First-principles data

- ZrO2, polar orthorhombic phase (Pca21), film orientation (111), biaxial strain +1%, domain state: single, tensor axes: 1 = long axis, 3 = P direction from the fluorite reference: r2SCAN+rVV10 (remark: not checked against measurements) C11 346 GPa, C22 381 GPa, C33 373 GPa, C23 121 GPa, C13 97 GPa, C12 129 GPa
- wurtzite AlN alloyed with Ti at 4.17% of the metal sites and C at 4.17% of the non-metal sites, single-domain, fully relaxed Al46Ti2C2N46 supercell, one special quasi-random structure: DFT (LDA) (remark: not checked against measurements) C11 385 GPa, C12 147 GPa, C13 116 GPa, C33 348 GPa, C44 113 GPa
- wurtzite GaN with Lu on 33.3% of the cation sites, stress-free, one quasi-random Ga32Lu16N48 cell, single domain: hybrid DFT (HSE06) (remark: not checked against measurements) C11 261 GPa, C12 129 GPa, C13 118 GPa, C33 224 GPa, C44 73 GPa
- wurtzite AlN alloyed with Zn and Hf at 16.7% and 16.7% of the cation sites, respectively, (0001) monodomain film, in-plane biaxial strain +2%, a single quasi-random Al32Zn8Hf8N48 configuration: DFT-PBEsol (remark: not checked against measurements) C11 283 GPa, C12 124 GPa, C13 118 GPa, C33 197 GPa, C44 97 GPa